Simulation summary

crystal  functional  remark  Φ$_{m}$ of the separated electrode [eV]  work of separation W$_{sep}$ without relaxation [J/m²]
crystalline Pt3W on amorphous HfO2 with 4.5 O/nm² between them  r²SCAN  a learned potential made the glass  6.112  2.648
film of crystalline RuTa on a-ZrO$_{2}$, interfacial oxygen 7 nm⁻²  r²SCAN  a learned potential made the glass  4.967  2.846
film of NbSi$_{3}$ on a-Al$_{2}$O$_{3}$  r²SCAN  a learned potential made the glass  4.668  1.321
BeNb on amorphous Al2O3  r²SCAN  a learned potential made the glass  3.870  2.749